Task: estimate the r2SCAN result for Hf4NiGe (space group I422) (remark: doubtful: the average over energy may be far from the value at the Fermi level itself, and can even change the other way).
Answer: density of states within about 0.2 eV of the Fermi energy 1.090 states/eV per atom

Task: estimate the MACE-MPA-0 (machine-learned potential) result for intermetallic Co2Pt2CuAl (space group P4mm).
Answer: arithmetic mean of the Voigt and Reuss shear moduli 77.44 GPa, Hill-averaged Young's modulus 204.9 GPa, elastic modulus C11 312.9 GPa, elastic modulus C12 106.8 GPa, elastic modulus C13 170.5 GPa and elastic modulus C33 219.5 GPa

Task: estimate the DD-r2SCANH result for ordered GaSe0.75S0.25 (space group Cm).
Answer: computed minimum direct band gap 2.429 eV

Task: estimate the HSE06 result for Zr6In3C2As (space group Cm).
Answer: density of states within about 0.4 eV of the Fermi energy 0.355 states/eV per atom and energy of mixing ΔE_mix (reference states: Zr2InAs and Zr2InC, both in space group R3m) 62.3 meV/atom